Relaxed structures from a DFT study of Ca on Al's site next to interstitial Cu in Al2O3 (R-3c)

They can include metastable forms and reference structures, such as a clean host or a free molecule. Learned potentials proposed many of the starting structures, and made any amorphous part.

A periodic cell (Al75CaCuO114, charge +1, net moment 1 μB), relaxed in DD-r2SCAN (32.2% exact exchange):
191
Lattice="4.7188 10.8976 -4.2966 7.0782 -9.5354 -4.2966 -11.797 -1.3622 -4.2966" pbc="T T T"
O -0.725 -1.48 -11.816
O 1.622 0.099 -11.819
O -0.928 1.355 -11.82
Al -0.028 -0.009 -10.985
Al 0.005 -2.723 -10.5
Al 2.308 1.315 -10.54
Al -2.371 1.36 -10.506
O 2.79 2.871 -9.823
O -3.796 -4.078 -9.662
O 0.916 -4.083 -9.682
O -1.631 -2.834 -9.663
O 3.071 -2.838 -9.668
O -3.987 -1.259 -9.663
O 0.722 -1.254 -9.67
O -1.457 -0.008 -9.671
O 5.592 0.955 -9.704
O 0.682 1.238 -9.682
O -1.661 2.834 -9.666
O -3.817 4.085 -9.662
O 0.789 4.123 -9.704
O -1.662 5.343 -9.664
O -1.625 -5.332 -9.626
O 5.432 -1.372 -9.646
O 3.274 0.014 -9.649
O -3.977 1.243 -9.635
Ca 4.721 2.703 -9.092
Al -0.045 2.711 -8.863
Al -4.728 -5.432 -8.835
Al 0.038 -5.444 -8.833
Al -2.363 -1.363 -8.832
Al 2.361 -1.358 -8.827
Al 7.07 -1.367 -8.834
Al -4.723 2.714 -8.832
Al -2.368 6.816 -8.833
Al 2.272 4.116 -8.671
Al -4.767 -8.178 -8.37
Al 2.377 -4.07 -8.365
Al -4.717 -0.002 -8.35
Al -0.01 -0.011 -8.37
Al 9.438 -0.007 -8.356
Al -2.377 4.084 -8.358
Al -4.719 8.168 -8.354
Al -2.349 -4.07 -8.348
Al 4.736 -0.029 -8.333
O -3.129 -8.303 -7.613
O 1.467 -5.417 -7.565
O 1.456 2.697 -7.562
O 1.585 5.542 -7.565
O -0.906 -9.54 -7.482
O -5.467 -6.689 -7.536
O -0.704 -6.705 -7.516
O -3.286 -5.441 -7.547
O -5.444 -4.186 -7.52
O -0.71 -4.179 -7.517
O 4.021 -4.192 -7.535
O -3.077 -2.614 -7.517
O 1.642 -2.612 -7.519
O 6.365 -2.621 -7.507
O -5.632 -1.36 -7.511
O -0.917 -1.359 -7.522
O 3.8 -1.374 -7.506
O 8.534 -1.379 -7.527
O -3.085 -0.118 -7.513
O 1.619 -0.13 -7.521
O 6.375 -0.132 -7.5
O -5.441 1.473 -7.512
O -0.733 1.466 -7.523
O 8.719 1.462 -7.521
O -3.275 2.721 -7.511
O -5.434 3.974 -7.513
O -0.724 3.961 -7.503
O 8.725 3.976 -7.516
O 3.873 4.068 -7.453
O -7.8 5.555 -7.506
O -3.084 5.553 -7.51
O -5.633 6.808 -7.522
O -0.926 6.812 -7.539
O -3.089 8.052 -7.517
O 3.992 1.393 -7.402
O 6.238 2.771 -7.414
Al -2.397 -6.838 -6.848
Al -7.089 -6.81 -6.687
Al 2.382 -6.764 -6.677
Al -4.714 -2.712 -6.69
Al 0.009 -2.698 -6.684
Al 4.725 -2.724 -6.678
Al 9.442 -2.708 -6.661
Al -7.054 1.348 -6.653
Al -2.383 1.348 -6.685
Al 2.364 1.275 -6.678
Al 7.099 1.357 -6.673
Al -4.725 5.446 -6.681
Al -0.071 5.479 -6.704
Al 4.771 5.491 -6.672
Al -2.321 9.485 -6.68
Cu 2.34 4.089 -6.422
Al 2.405 -9.576 -6.22
Al -4.769 -5.418 -6.227
Al 0.024 -5.378 -6.234
Al 4.749 -5.435 -6.207
Al -7.077 -1.37 -6.201
Al -2.356 -1.358 -6.213
Al 2.364 -1.385 -6.197
Al 7.081 -1.36 -6.203
Al -4.711 2.724 -6.201
Al -0.058 2.669 -6.218
Al 4.786 2.677 -6.238
Al -2.384 6.78 -6.203
Al 7.093 6.823 -6.204
Al 2.359 6.88 -6.189
Al -9.437 2.722 -6.047
O 3.068 -8.07 -5.362
O 5.633 -6.822 -5.382
O 1.07 -6.545 -5.408
O 7.781 -5.557 -5.356
O -1.648 -5.529 -5.419
O 3.177 -5.518 -5.354
O -8.719 -3.972 -5.363
O -3.992 -3.974 -5.378
O 5.458 -3.961 -5.38
O 0.729 -3.926 -5.368
O -6.164 -2.733 -5.381
O -1.439 -2.709 -5.37
O 3.281 -2.725 -5.364
O -8.714 -1.473 -5.363
O -3.985 -1.477 -5.382
O 0.724 -1.454 -5.372
O 5.443 -1.471 -5.364
O -6.352 0.104 -5.36
O -1.635 0.113 -5.375
O -3.81 1.355 -5.361
O 0.925 1.369 -5.376
O -6.34 2.603 -5.357
O -1.647 2.605 -5.368
O 0.78 4.136 -5.356
O -3.986 4.199 -5.378
O 5.411 4.209 -5.358
O -1.422 5.413 -5.378
O 0.727 6.667 -5.376
O 5.439 6.702 -5.363
O 3.108 8.292 -5.368
O 0.956 9.494 -5.384
O 3.065 0.095 -5.334
O 5.651 1.349 -5.342
O -8.511 1.351 -5.333
O 3.114 2.637 -5.293
O 3.224 5.484 -5.283
Al -2.348 -4.052 -4.554
Al 4.704 -8.181 -4.535
Al 2.375 -4.09 -4.539
Al -9.458 -0.015 -4.545
Al -4.716 -0.018 -4.534
Al -0.004 0 -4.534
Al 4.726 -0.005 -4.525
Al -2.365 4.076 -4.529
Al 4.729 8.181 -4.522
Al 2.392 4.075 -4.205
Al -4.715 -2.733 -4.084
Al 0.014 -2.716 -4.06
Al 4.715 -2.717 -4.057
Al -2.363 1.358 -4.059
Al 2.375 -6.794 -4.048
Al -7.061 1.343 -4.043
Al 2.364 1.33 -4.032
Al -0.01 5.466 -4.035
Al 4.746 5.46 -4.031
O -5.419 -1.281 -3.274
O 1.655 -5.316 -3.208
O -0.926 -4.089 -3.208
O 3.809 -4.07 -3.208
O -3.075 -2.847 -3.223
O 1.637 -2.828 -3.214
O -0.72 -1.254 -3.224
O 3.995 -1.248 -3.215
O -3.265 -0.008 -3.225
O 1.439 -0.006 -3.216
O -5.45 1.248 -3.176
O -0.721 1.248 -3.237
O 3.997 1.256 -3.204
O -3.07 2.837 -3.225
O -0.888 4.075 -3.233
O 1.616 5.33 -3.152
O 1.657 2.805 -3.15
O 3.831 4.111 -3.132
Al -2.344 -1.357 -2.388
Al 2.359 -1.363 -2.381
Al -0.009 2.702 -2.375
Al -0.003 -0.01 -1.91
O 0.915 -1.362 -1.07
O -1.638 -0.11 -1.08
O 0.709 1.457 -1.092

A periodic cell (Al75CaCuO114), relaxed in DD-r2SCAN (32.2% exact exchange):
191
Lattice="4.7188 10.8976 -4.2966 7.0782 -9.5354 -4.2966 -11.797 -1.3622 -4.2966" pbc="T T T"
O -0.729 -1.49 -11.813
O 1.643 -0.018 -11.793
O -0.962 1.323 -11.82
Al 0 -0.018 -10.984
Al 0.002 -2.735 -10.497
Al 2.339 1.325 -10.5
Al -2.366 1.356 -10.508
O 0.929 -4.088 -9.669
O -3.821 -4.048 -9.714
O -1.642 -2.828 -9.663
O 3.084 -2.83 -9.662
O 0.711 -1.275 -9.653
O 5.442 -1.254 -9.665
O -4.001 -1.245 -9.673
O -1.457 -0.007 -9.67
O 3.275 -0.014 -9.653
O 0.7 1.214 -9.654
O 5.454 1.241 -9.664
O -3.999 1.253 -9.672
O -1.652 2.829 -9.664
O 3.121 2.75 -9.654
O -3.807 4.087 -9.665
O 0.821 4.095 -9.654
O -1.65 5.343 -9.652
O -1.643 -5.358 -9.576
Al 0.081 -5.456 -8.819
Al -4.754 -5.375 -8.819
Al 2.35 -1.364 -8.826
Al 7.076 -1.358 -8.835
Al -2.369 -1.34 -8.83
Al -4.715 2.723 -8.835
Al -0.026 2.709 -8.839
Al 4.744 2.71 -8.84
Al -2.357 6.819 -8.826
Al 2.359 4.086 -8.739
Al -4.786 -8.213 -8.353
Al 2.399 -4.059 -8.35
Al -2.361 -4.009 -8.353
Al -4.722 0.001 -8.358
Al -0.009 -0.009 -8.358
Al 4.715 -0.004 -8.352
Al 9.437 -0.003 -8.358
Al -2.361 4.092 -8.352
Al -4.715 8.124 -8.35
O 1.415 2.635 -7.567
O 4.088 3.994 -7.567
O 1.575 5.63 -7.567
O -0.916 -9.545 -7.515
O -3.255 -8.602 -7.548
O -5.449 -6.695 -7.515
O -0.362 -6.691 -7.548
O 1.553 -5.379 -7.497
O -3.463 -5.141 -7.548
O -0.714 -4.194 -7.515
O 4.029 -4.185 -7.522
O -5.556 -4.139 -7.497
O -3.093 -2.553 -7.524
O 1.642 -2.609 -7.513
O 6.35 -2.605 -7.525
O -0.916 -1.361 -7.516
O 3.803 -1.362 -7.512
O 8.522 -1.358 -7.534
O -5.645 -1.349 -7.517
O -3.089 -0.093 -7.525
O 1.629 -0.13 -7.514
O 6.352 -0.11 -7.52
O -5.438 1.472 -7.534
O -0.747 1.461 -7.515
O 4.005 1.469 -7.486
O 8.702 1.458 -7.525
O -3.272 2.726 -7.52
O 6.185 2.709 -7.514
O -5.431 3.976 -7.525
O -0.731 3.969 -7.486
O 8.714 3.974 -7.516
O -7.812 5.545 -7.491
O -3.081 5.56 -7.512
O -5.64 6.776 -7.522
O -0.927 6.827 -7.514
O -3.081 8.055 -7.513
Ca -2.36 -6.811 -7.16
Al -7.079 -6.809 -6.68
Al 2.375 -6.802 -6.688
Al -4.735 -2.716 -6.688
Al 0.001 -2.725 -6.68
Al 4.724 -2.715 -6.676
Al 9.418 -2.704 -6.665
Al 2.357 1.311 -6.688
Al -7.052 1.368 -6.665
Al -2.372 1.358 -6.684
Al 7.088 1.354 -6.684
Al -4.714 5.439 -6.676
Al -0.044 5.475 -6.688
Al 4.763 5.473 -6.688
Al -2.361 9.534 -6.68
Cu 2.359 4.086 -6.569
Al 2.368 -9.538 -6.211
Al -4.742 -5.413 -6.203
Al 0.042 -5.447 -6.203
Al 4.726 -5.441 -6.201
Al -7.089 -1.36 -6.201
Al -2.362 -1.353 -6.211
Al 2.356 -1.375 -6.204
Al 7.063 -1.343 -6.219
Al -4.695 2.727 -6.219
Al -0.037 2.696 -6.206
Al 4.761 2.707 -6.206
Al -2.369 6.82 -6.203
Al 7.09 6.815 -6.204
Al 2.353 6.856 -6.206
Al -9.438 2.724 -6.109
O 3.093 -8.069 -5.374
O 0.957 -6.812 -5.357
O 5.628 -6.819 -5.367
O 3.107 -5.558 -5.356
O -1.584 -5.483 -5.358
O -8.712 -3.981 -5.365
O 0.733 -3.968 -5.356
O 5.434 -3.962 -5.372
O -4.018 -3.939 -5.357
O -6.179 -2.704 -5.356
O -1.443 -2.708 -5.367
O 3.268 -2.725 -5.365
O -8.724 -1.486 -5.372
O -3.997 -1.459 -5.374
O 0.724 -1.471 -5.368
O 5.427 -1.458 -5.379
O -6.347 0.11 -5.367
O -1.634 0.112 -5.376
O 3.077 0.109 -5.364
O -3.797 1.362 -5.376
O 0.922 1.368 -5.364
O 5.638 1.356 -5.362
O -6.314 2.608 -5.418
O -1.645 2.612 -5.362
O -3.977 4.201 -5.379
O 5.432 4.201 -5.364
O -1.445 5.453 -5.364
O 0.723 6.69 -5.364
O 5.445 6.697 -5.364
O 3.084 8.291 -5.362
O 0.914 9.532 -5.376
O 7.82 -5.555 -5.28
O -8.538 1.377 -5.28
O 3.119 2.608 -5.301
O 0.698 4.167 -5.301
O 3.259 5.484 -5.301
Al 4.704 -8.193 -4.533
Al -2.36 -4.057 -4.543
Al 2.365 -4.094 -4.53
Al -9.484 -0.067 -4.523
Al -4.695 -0.003 -4.533
Al -0.003 -0.004 -4.538
Al 4.718 0.003 -4.527
Al -2.357 4.085 -4.527
Al 4.716 8.171 -4.527
Al 2.359 4.086 -4.319
Al 2.371 -6.815 -4.061
Al -4.722 -2.713 -4.061
Al 0.005 -2.726 -4.055
Al 4.674 -2.704 -4.053
Al -7.011 1.324 -4.056
Al -2.357 1.363 -4.061
Al 2.359 1.345 -4.04
Al -0.015 5.458 -4.04
Al 4.734 5.457 -4.04
O 1.657 -5.335 -3.217
O -0.916 -4.076 -3.189
O 3.797 -4.084 -3.216
O -3.081 -2.809 -3.218
O 1.637 -2.837 -3.215
O -5.44 -1.251 -3.219
O -0.722 -1.255 -3.224
O 3.968 -1.229 -3.225
O -3.255 -0.004 -3.228
O 1.439 -0.01 -3.229
O -5.384 1.23 -3.227
O -0.726 1.248 -3.238
O 3.989 1.268 -3.195
O -3.065 2.839 -3.22
O 1.649 2.824 -3.161
O -0.897 4.084 -3.195
O 3.808 4.102 -3.161
O 1.621 5.333 -3.161
Al 2.348 -1.363 -2.38
Al -2.358 -1.35 -2.387
Al -0.008 2.698 -2.369
Al -0.01 -0.023 -1.923
O 0.908 -1.382 -1.083
O -1.641 -0.118 -1.079
O 0.696 1.439 -1.121

A periodic cell (Al75CaCuO114, charge +2, net moment 2 μB), relaxed in r2SCAN:
191
Lattice="4.7594 10.9914 -4.332 7.1392 -9.6175 -4.332 -11.8986 -1.3739 -4.332" pbc="T T T"
O -0.733 -1.502 -11.913
O 1.635 0.099 -11.912
O -0.934 1.366 -11.915
Al -0.029 -0.012 -11.08
Al 0.008 -2.743 -10.584
Al 2.331 1.326 -10.626
Al -2.393 1.371 -10.598
O 2.823 2.902 -9.915
O 0.922 -4.118 -9.767
O 0.732 -1.256 -9.752
O -1.463 -0.001 -9.751
O 5.646 0.958 -9.787
O 0.792 4.156 -9.769
O -1.638 -5.377 -9.706
O -3.828 -4.112 -9.74
O -1.642 -2.859 -9.75
O 3.096 -2.861 -9.745
O 5.477 -1.385 -9.723
O -4.02 -1.267 -9.743
O 3.305 0.018 -9.727
O -4.012 1.253 -9.72
O 0.7 1.269 -9.741
O -1.688 2.86 -9.749
O -3.854 4.121 -9.741
O -1.677 5.385 -9.74
Ca 4.772 2.714 -9.19
Al -0.075 2.747 -8.952
Al -4.77 -5.478 -8.909
Al 0.042 -5.49 -8.911
Al -2.378 -1.373 -8.913
Al 2.384 -1.367 -8.903
Al 7.129 -1.375 -8.907
Al -4.756 2.734 -8.909
Al -2.389 6.871 -8.907
Al 2.304 4.157 -8.777
Al -4.81 -8.25 -8.436
Al -2.368 -4.104 -8.415
Al 2.399 -4.102 -8.429
Al -4.754 0 -8.419
Al -0.005 -0.008 -8.44
Al 4.78 -0.029 -8.401
Al 9.518 -0.011 -8.423
Al -2.405 4.123 -8.424
Al -4.762 8.235 -8.416
O -3.156 -8.378 -7.679
O -0.705 -6.762 -7.583
O -5.512 -6.748 -7.594
O -3.312 -5.49 -7.608
O 1.479 -5.462 -7.629
O -5.486 -4.222 -7.577
O -0.715 -4.212 -7.58
O 4.055 -4.226 -7.593
O -3.101 -2.636 -7.58
O 1.657 -2.628 -7.582
O 6.414 -2.634 -7.562
O -5.684 -1.366 -7.573
O -0.921 -1.365 -7.59
O 3.831 -1.378 -7.562
O 8.605 -1.392 -7.591
O -3.106 -0.115 -7.58
O 1.637 -0.121 -7.583
O 6.431 -0.13 -7.562
O -5.489 1.488 -7.58
O -0.715 1.492 -7.583
O 8.797 1.473 -7.587
O -3.299 2.743 -7.574
O 1.534 2.767 -7.568
O -5.471 4.004 -7.574
O -0.728 3.986 -7.559
O 8.802 4.009 -7.582
O 1.609 5.519 -7.572
O -7.88 5.58 -7.594
O -3.109 5.601 -7.568
O -5.687 6.858 -7.585
O -0.929 6.862 -7.599
O -3.114 8.118 -7.579
O -0.913 -9.623 -7.545
O 4.036 1.416 -7.465
O 6.296 2.795 -7.486
O 3.919 4.115 -7.537
Al -2.408 -6.903 -6.934
Al -4.753 -2.732 -6.752
Al -7.152 -6.868 -6.748
Al 2.401 -6.825 -6.738
Al 0.012 -2.716 -6.748
Al 4.761 -2.743 -6.728
Al 9.521 -2.729 -6.717
Al 2.404 1.269 -6.727
Al -7.115 1.361 -6.714
Al -2.403 1.361 -6.742
Al 7.168 1.366 -6.735
Al -4.764 5.492 -6.733
Al -0.099 5.516 -6.741
Al 4.832 5.554 -6.746
Al -2.339 9.566 -6.741
Cu 2.371 4.122 -6.479
Al 2.429 -9.661 -6.275
Al -4.809 -5.468 -6.275
Al 4.788 -5.48 -6.251
Al 0.032 -5.42 -6.289
Al -2.376 -1.362 -6.272
Al 4.86 2.703 -6.306
Al 7.159 6.882 -6.254
Al -7.137 -1.387 -6.247
Al 2.385 -1.397 -6.246
Al 7.141 -1.37 -6.248
Al -4.749 2.745 -6.248
Al -0.071 2.681 -6.25
Al -2.41 6.842 -6.249
Al 2.359 6.954 -6.248
Al -9.519 2.746 -6.074
O 1.076 -6.603 -5.453
O -1.659 -5.564 -5.463
O 3.095 -8.141 -5.411
O 5.681 -6.882 -5.426
O 3.202 -5.566 -5.399
O 7.846 -5.607 -5.399
O -8.797 -4.009 -5.403
O -4.014 -4.025 -5.405
O 0.737 -3.955 -5.412
O 5.504 -3.992 -5.422
O -6.213 -2.764 -5.426
O -1.441 -2.717 -5.423
O 3.31 -2.742 -5.404
O -8.79 -1.487 -5.409
O -4.016 -1.498 -5.43
O 0.736 -1.462 -5.415
O 5.489 -1.479 -5.403
O -6.409 0.103 -5.411
O -1.647 0.118 -5.427
O 3.093 0.117 -5.373
O -8.584 1.36 -5.379
O -3.843 1.362 -5.407
O 0.944 1.383 -5.413
O 5.699 1.366 -5.389
O -6.396 2.625 -5.407
O -1.667 2.626 -5.408
O 3.135 2.73 -5.39
O -4.022 4.235 -5.42
O 0.782 4.154 -5.389
O 5.456 4.25 -5.41
O -1.438 5.456 -5.414
O 3.195 5.481 -5.384
O 0.725 6.717 -5.419
O 5.466 6.746 -5.411
O 3.132 8.352 -5.415
O 0.966 9.569 -5.435
Al 4.744 -8.255 -4.579
Al -2.342 -4.06 -4.622
Al 2.4 -4.123 -4.581
Al -9.541 -0.018 -4.585
Al -4.757 -0.025 -4.579
Al -0.012 -0.004 -4.572
Al 4.771 0 -4.562
Al -2.393 4.108 -4.561
Al 4.766 8.246 -4.562
Al 2.385 4.11 -4.213
Al 2.402 -6.852 -4.09
Al -4.76 -2.764 -4.119
Al 0.025 -2.734 -4.094
Al 4.758 -2.736 -4.083
Al -7.118 1.351 -4.078
Al -2.388 1.368 -4.089
Al 4.812 5.491 -4.05
Al 2.359 1.316 -4.039
Al -0.027 5.528 -4.045
O -3.103 -2.894 -3.257
O -5.464 -1.297 -3.306
O -0.73 -1.27 -3.253
O -3.292 -0.015 -3.257
O -0.729 1.255 -3.265
O 4.021 1.284 -3.251
O -3.097 2.861 -3.251
O -0.894 4.11 -3.259
O 1.676 -5.362 -3.241
O -0.941 -4.127 -3.242
O 3.843 -4.103 -3.234
O 1.651 -2.857 -3.235
O 4.028 -1.252 -3.238
O 1.443 -0.021 -3.235
O -5.496 1.256 -3.206
O 1.668 2.818 -3.177
O 3.859 4.147 -3.17
O 1.62 5.378 -3.175
Al -2.364 -1.369 -2.412
Al 2.38 -1.382 -2.394
Al -0.016 2.72 -2.392
Al -0.005 -0.016 -1.919
O 0.921 -1.38 -1.075
O -1.652 -0.118 -1.088
O 0.713 1.466 -1.101

A periodic cell (Al75CaCuO114, charge +1, net moment 1 μB), relaxed in r2SCAN:
191
Lattice="4.7594 10.9914 -4.332 7.1392 -9.6175 -4.332 -11.8986 -1.3739 -4.332" pbc="T T T"
O -0.732 -1.492 -11.913
O 1.636 0.101 -11.916
O -0.937 1.368 -11.918
Al -0.028 -0.009 -11.078
Al 0.005 -2.746 -10.583
Al 2.328 1.327 -10.623
Al -2.392 1.371 -10.591
O 2.815 2.896 -9.901
O 0.925 -4.118 -9.761
O -1.47 -0.009 -9.751
O 5.637 0.968 -9.784
O 0.688 1.248 -9.762
O 0.794 4.157 -9.782
O -1.639 -5.379 -9.706
O -3.829 -4.114 -9.742
O -1.645 -2.859 -9.743
O 3.098 -2.862 -9.746
O 5.479 -1.381 -9.725
O -4.022 -1.27 -9.743
O 0.729 -1.265 -9.749
O 3.302 0.014 -9.729
O -4.011 1.253 -9.714
O -1.677 2.858 -9.748
O -3.849 4.12 -9.741
O -1.677 5.389 -9.744
Ca 4.76 2.724 -9.167
Al -4.769 -5.479 -8.91
Al 0.038 -5.491 -8.907
Al -2.383 -1.375 -8.907
Al 2.381 -1.37 -8.901
Al 7.131 -1.377 -8.909
Al -4.762 2.737 -8.906
Al -0.049 2.733 -8.939
Al -2.388 6.875 -8.907
Al 2.286 4.15 -8.736
Al -4.807 -8.249 -8.438
Al -2.37 -4.106 -8.415
Al 2.398 -4.106 -8.431
Al -4.757 -0.002 -8.417
Al -0.01 -0.013 -8.437
Al 4.776 -0.027 -8.399
Al 9.519 -0.007 -8.423
Al -2.398 4.119 -8.424
Al -4.759 8.239 -8.42
O -3.156 -8.374 -7.675
O -0.71 -6.763 -7.577
O -5.514 -6.747 -7.598
O -3.314 -5.489 -7.608
O 1.478 -5.464 -7.627
O -5.49 -4.223 -7.582
O -0.717 -4.217 -7.578
O 4.056 -4.228 -7.596
O -3.103 -2.637 -7.58
O 1.656 -2.635 -7.58
O 6.419 -2.641 -7.568
O -5.68 -1.372 -7.573
O -0.925 -1.371 -7.584
O 3.833 -1.386 -7.568
O 8.607 -1.39 -7.589
O -3.111 -0.12 -7.575
O 1.634 -0.131 -7.583
O 6.429 -0.132 -7.562
O -5.488 1.486 -7.574
O -0.742 1.477 -7.586
O 8.793 1.475 -7.583
O -3.303 2.745 -7.573
O 1.464 2.711 -7.626
O -5.479 4.008 -7.573
O -0.733 3.994 -7.566
O 8.799 4.01 -7.579
O -7.866 5.603 -7.567
O -3.11 5.602 -7.572
O 1.594 5.598 -7.63
O -5.681 6.868 -7.583
O -0.934 6.87 -7.601
O -3.115 8.122 -7.579
O -0.914 -9.622 -7.543
O 4.028 1.406 -7.464
O 6.29 2.793 -7.475
O 3.913 4.102 -7.509
Al -2.416 -6.898 -6.904
Al -0.072 5.524 -6.761
Al -7.15 -6.869 -6.745
Al 2.401 -6.823 -6.733
Al -4.755 -2.736 -6.747
Al 0.009 -2.722 -6.741
Al 4.765 -2.747 -6.734
Al 9.524 -2.731 -6.719
Al 2.386 1.287 -6.735
Al -7.115 1.36 -6.711
Al -2.404 1.359 -6.742
Al 7.16 1.369 -6.73
Al -4.764 5.494 -6.736
Al 4.811 5.544 -6.721
Al -2.341 9.569 -6.737
Cu 2.361 4.126 -6.475
Al 2.425 -9.657 -6.269
Al -4.81 -5.465 -6.276
Al 4.788 -5.482 -6.256
Al 0.023 -5.427 -6.281
Al -2.376 -1.37 -6.262
Al 7.142 -1.371 -6.251
Al -0.057 2.688 -6.272
Al 4.828 2.7 -6.286
Al -2.403 6.84 -6.251
Al 7.156 6.883 -6.253
Al -7.138 -1.382 -6.249
Al 2.384 -1.397 -6.246
Al -4.752 2.748 -6.249
Al 2.378 6.94 -6.239
Al -9.518 2.746 -6.098
O 1.077 -6.607 -5.452
O -1.662 -5.58 -5.458
O 3.094 -8.139 -5.406
O 5.682 -6.88 -5.427
O 3.202 -5.566 -5.398
O 7.849 -5.605 -5.402
O -8.794 -4.005 -5.407
O -4.026 -4.008 -5.423
O 0.734 -3.961 -5.411
O 5.505 -3.995 -5.425
O -6.217 -2.757 -5.425
O -1.452 -2.733 -5.414
O 3.309 -2.749 -5.408
O -8.789 -1.485 -5.407
O -4.019 -1.49 -5.426
O 0.73 -1.468 -5.416
O 5.49 -1.484 -5.408
O -6.407 0.105 -5.405
O -1.65 0.113 -5.419
O 3.091 0.094 -5.377
O -8.585 1.362 -5.378
O -3.843 1.366 -5.405
O 0.933 1.379 -5.42
O 5.701 1.36 -5.386
O -6.395 2.626 -5.401
O -1.661 2.626 -5.413
O -4.019 4.235 -5.421
O 0.778 4.17 -5.406
O 5.461 4.246 -5.4
O -1.434 5.46 -5.422
O 0.732 6.725 -5.419
O 5.489 6.763 -5.405
O 3.134 8.364 -5.412
O 0.963 9.578 -5.428
O 3.148 2.651 -5.337
O 3.261 5.542 -5.327
Al 4.744 -8.251 -4.575
Al -2.368 -4.086 -4.594
Al 2.394 -4.125 -4.578
Al -9.54 -0.014 -4.584
Al -4.756 -0.019 -4.574
Al -0.004 0 -4.573
Al 4.767 -0.005 -4.564
Al -2.384 4.11 -4.569
Al 4.77 8.253 -4.561
Al 2.416 4.109 -4.249
Al 2.393 -6.854 -4.078
Al -4.756 -2.757 -4.115
Al 0.015 -2.739 -4.091
Al 4.756 -2.741 -4.087
Al 2.383 1.339 -4.064
Al -7.121 1.354 -4.074
Al -2.383 1.37 -4.09
Al -0.011 5.518 -4.065
Al 4.79 5.508 -4.059
O -5.466 -1.291 -3.301
O -0.726 -1.265 -3.251
O -3.293 -0.007 -3.251
O -0.727 1.259 -3.264
O -3.096 2.862 -3.252
O -0.894 4.112 -3.262
O 1.667 -5.362 -3.234
O -0.934 -4.123 -3.235
O 3.841 -4.106 -3.235
O -3.102 -2.87 -3.25
O 1.652 -2.853 -3.24
O 4.03 -1.259 -3.24
O 1.451 -0.007 -3.241
O -5.496 1.259 -3.203
O 4.032 1.266 -3.23
O 1.671 2.83 -3.181
O 3.864 4.146 -3.161
O 1.632 5.376 -3.184
Al -2.364 -1.368 -2.41
Al 2.379 -1.375 -2.402
Al -0.008 2.726 -2.398
Al -0.003 -0.01 -1.924
O 0.923 -1.373 -1.079
O -1.652 -0.11 -1.089
O 0.715 1.471 -1.102
